* Mg3Zn2Sn [P4/mmm], (110) surface, 7.0 Å film: HSE06 hybrid DFT (remark: doubtful: it includes the strain energy of another functional's geometry) surface energy σ 0.60 J/m²
* vanadium molybdenum boride (V2MoB4) [Immm], (100) surface plane, 4.5 Å thick layer: HSE12s (remark: doubtful: it includes the strain energy of another functional's geometry) surface energy σ 3.78 J/m²
* intermetallic Co2Ni(001) surface [I4_1/amd], 20.7 Å thick layer: BEEF-vdW (remark: doubtful: it includes the strain energy of another functional's geometry) surface energy σ 2.36 J/m²
* scandium titanium silicide (ScTiSi) [P4/nmm], (001) surface plane, 14.3 Å thick layer: r2SCAN meta-GGA surface energy σ 1.06 J/m²
* MgLuAlO4 [R3m], (11-20) surface, 5.0 Å film: optB88-vdW (remark: doubtful: it includes the strain energy of another functional's geometry) surface energy σ 1.58 J/m²
* intermetallic Fe3CoPt4(110) surface [P4/mmm], 7.6 Å thick layer: HSE06 hybrid DFT (remark: doubtful: it includes the strain energy of another functional's geometry) surface energy σ 2.00 J/m²
* Rb2AgNiF6 [Fm-3m], (110) surface, 11.9 Å film: SevenNet-l3i5 (machine-learned potential) surface energy σ 0.47 J/m²
* lanthanum selenide (La2Se3) [P2_1/m], (001) surface plane, 8.4 Å thick layer: r2SCAN meta-GGA surface energy σ 0.88 J/m²